Computed values

Task: estimate the r²SCAN result for RbNb(BO₃)₂ (space group R3̄m).
Answer: self-trapping energy EST for electrons 0.23 eV, separation between the self-trapped electron level and the bottom of the conduction band 0.95 eV and Nb-centered electron polaron level depth 0.95 eV

Task: estimate the r²SCAN result for Si: silicon with 1 F, 1 Sb and 1 Si added, structure 2a0006.
Answer: ΔE vs. initial structure -0.25 eV

Q: What does an optimally tuned hybrid with spin-orbit coupling give for rhombohedral perovskite CsGeCl₃?
A: The calculated Eg is 3.34 eV.

Q: What does r2SCAN+rVV10 give for ScOF(0001) (space group R3̄m)?
A: The surface energy γ is 0.58 J m⁻².

Task: estimate the drift-diffusion with the PBEsol barrier (HSE06 oxide band edges) result for the TiC electrode on a bilayer dielectric of 1.8-nm-thick HfO₂ and 0.7-nm-thick SiO₂ with 1 nitrogen atom(s) in the oxygen plane and 4 hafnium atom(s) in the contact plane.
Answer: gate-source threshold voltage -0.377 V and channel charge density 17.7 10¹²/cm²

Task: estimate the r²SCAN result for Sr2CoSbO6 (space group P-1).
Answer: mean atomic volume 12.4 Å3/atom

Q: What does PBE give for C15 ZrW₂(111)?
A: The surface energy γ is 3.05 J m⁻².

Task: estimate the VASP (PBEsol with hybrid band edges) result for ZnTe:As,O ([As] = 10^16.7 cm⁻³, [O] = 10^17.4 cm⁻³) grown at 700 °C with anion share 0.6.
Answer: base-10 logarithm of the hole concentration per cm³ 16.72, acceptor energy level 0.0495 eV and thermodynamic supersaturation 0.715 eV